Simulation summary

Crystal & Space group & Case & Method & Remark & Formation enthalpy [eV/atom] & observed \\
\hline
SnHfO3 & R-3 & sheet, 1 layer & MACE-MPA-0 (machine-learned potential) & doubtful: it includes the strain energy of another functional's geometry & -2.70 & - \\
epsilon-TiO & - & - & MACE-MPA-0 (machine-learned potential) & - & -2.52 & TiO (phase not stated): formation enthalpy -520 kJ/mol \\
BiTeCl & P6$_3$mc & sheet, 1 monolayer & RPBE+D3 & doubtful: it includes the strain energy of another functional's geometry & -0.55 & - \\
Mg$_3$AlSi$_8$ & R-3m & - & r²SCAN & - & 0.11 & - \\